V4CrRu (Cmmm, #65) was studied in r2SCAN meta-GGA, where its bulk modulus equals 238 GPa. Within r2SCAN meta-GGA, MnNiAl2 (P4/mmm, #123) is found to have a mean energy of a set of vacancies of 1.03 eV. Cs2Ti4O9 (cesium tetratitanate) (C2/m, #12) was studied in HSE06 hybrid DFT, where its magnetic moment equals 0.00 μB/atom. Within r2SCAN meta-GGA, Mn2Fe3Ge (P63/mmc, #194) is found to have a bulk modulus of 123 GPa. The (13-2) face of Mn2Fe3Al4 (C2/m, #12) was studied in r2SCAN meta-GGA, where its work function equals 4.60 eV. Hf3C2O (C2/m, #12) was studied in r2SCAN meta-GGA, where its magnetic moment equals 0.00 μB/atom. The (11-21) surface of WAlSi (P3212) was studied in the study of adsorption in HSE06+D4 (starting from r²SCAN's structures), where its adsorption energy of O by HSE06+D4 equals -1.31 eV. NbZn3Ga3 (R-3m, #166) was studied in r2SCAN meta-GGA, where its shear modulus equals 66 GPa and its Young's modulus equals 163 GPa. BaC4O4 (barium squarate) (I4/mcm, #140) was studied in r2SCAN meta-GGA, where its formation energy equals -1.27 eV/atom. Within r2SCAN meta-GGA, the (11-20) face of CaMgZnP2 (P3m1, #156) is found to have a surface energy of 0.85 J/m2. Within r²SCAN+rVV10, ZrOTe (P4/nmm) is found to have a bulk modulus of 56 GPa. The (010) surface of Ni2PdP (Cmcm) (no spin) was studied in r2SCAN meta-GGA, where its surface energy equals 1.69 J/m2. Within r2SCAN meta-GGA, the (11-23) surface of Ni6ZnGa8 (R-3) (no spin) is found to have a surface energy of 1.43 J/m2. Within r2SCAN meta-GGA, NdZrSb (I4/mmm, #139) is found to have a shear modulus of 40 GPa and a Young's modulus of 102 GPa. Within r2SCAN meta-GGA, CaPdAs (Pnma, #62) (remark: another defect is cheaper) is found to have an energy of the cheapest swap of two unlike atoms of 1.99 eV. GaSbO4 (gallium antimonate) (Cmmm, #65) was studied in DFT-LDA, where its volume equals 10.6 Å³/atom.